With HSE06 hybrid DFT, we obtain for LiLaNCl in R3m an effective mass of electrons of 0.43 m0. With r2SCAN meta-GGA, we obtain for potassium hydrogen sulfide in P21/m (-2.4% biaxial strain in the (001) plane) a maximum first-shell H–neighbour separation r_max of 1.345 Å and a strain component in the direction normal to (001) of 0.847 %. Calculations on BSiAsN4 in R3 with MACE-MPA-0 (machine-learned potential) yield a cell volume per atom of 13.2 Å^3/atom. With DFT (PBEsol), we obtain for HfCuGa2 in P4/mmm a DOS near EF (about ±0.2 eV) of 0.319 states/eV per atom, a mean carrier speed at the Fermi energy of 6.744 10⁵ m/s, an arithmetic mean of the Voigt and Reuss shear moduli of 73.21 GPa, a Young's modulus (Voigt–Reuss–Hill average) of 184.8 GPa, an elastic stiffness constant C11 of 204.8 GPa and an elastic stiffness constant C12 of 92.22 GPa. Calculations on InGaAl3P5 in Imm2 (+1% biaxial strain in the (001) plane) with r2SCAN meta-GGA yield a cell volume per atom of 21.7 Å^3/atom. Calculations on sodium pentasulfide in C2/m with HSE06 hybrid DFT yield a calculated VBM–CBM gap of 1.98 eV. With vdW-DF-cx, we obtain for LiGaSi2O6 in C222 a calculated VBM–CBM gap of 4.58 eV. With mBEEF, we obtain for Nb6RuAu in Pm-3 a DOS near EF (about ±0.2 eV) of 0.731 states/eV per atom.